Computed values

tetragonal Ag2PdCd in P4/mmm, tetragonal / DFT-LDA / D(E) averaged from about 0.4 eV below to about 0.4 eV above EF 0.272 states/eV per atom
orthorhombic MgPd2 in Pnma, orthorhombic / MGGAC / D(E) averaged from about 0.4 eV below to about 0.4 eV above EF 0.298 states/eV per atom
hexagonal LaPt4Zn6 in P-6m2, hexagonal, Ag_Zn (11-fold site), substitution level 1/18 / DFT (PBEsol) / D(E) averaged from about 0.4 eV below to about 0.4 eV above EF 0.370 states/eV per atom
tetragonal ScRuCo2C in P4/mmm, tetragonal / r²SCAN+SOC / D(E) averaged from about 0.4 eV below to about 0.4 eV above EF 0.414 states/eV per atom / largest local spin magnetic moment μ_spin 1.013 Bohr magnetons / largest absolute orbital contribution to an atom's magnetic moment 0.013 Bohr magnetons
tetragonal ScNi2Au in P4/mmm, tetragonal, neutral Sc_Au, 32-atom host supercell / DFT (PBEsol) / D(E) averaged from about 0.4 eV below to about 0.4 eV above EF 0.352 states/eV per atom
L10 CoPt in P4/mmm, Ni substituting for Pt, 1 in 16 / r2SCAN meta-GGA / D(E) averaged from about 0.4 eV below to about 0.4 eV above EF 0.839 states/eV per atom / spin polarization near EF -64.25 % / net spin magnetisation per cell 38.73 Bohr magnetons / largest local spin magnetic moment μ_spin 2.105 Bohr magnetons
WMoTe4 in Pmn21 / r²SCAN+D3(BJ) / D(E) averaged from about 0.4 eV below to about 0.4 eV above EF 0.253 states/eV per atom
tetragonal BaMgAu2Ga in I-4m2, tetragonal / HSE06 hybrid DFT / D(E) averaged from about 0.4 eV below to about 0.4 eV above EF 0.443 states/eV per atom
tetragonal Y4RuPt3 in P4/mmm, tetragonal, Hf_Y (14-fold site), substitution level 1/16 / DFT (PBEsol) / D(E) averaged from about 0.4 eV below to about 0.4 eV above EF 0.470 states/eV per atom
Y3Zn2Al7 in R-3m, neutral Y vacancy (20-fold site), 48-atom cell / r²SCAN+SOC / D(E) averaged from about 0.4 eV below to about 0.4 eV above EF 0.300 states/eV per atom
monoclinic Sb8Se3 in C2/m, monoclinic / r²SCAN+rVV10 / D(E) averaged from about 0.4 eV below to about 0.4 eV above EF 0.147 states/eV per atom
monoclinic Au2Ag3 in C2/m, monoclinic, neutral v_Ag (site 2 of 2), 30-atom host supercell / DFT (PBEsol) / D(E) averaged from about 0.4 eV below to about 0.4 eV above EF 0.256 states/eV per atom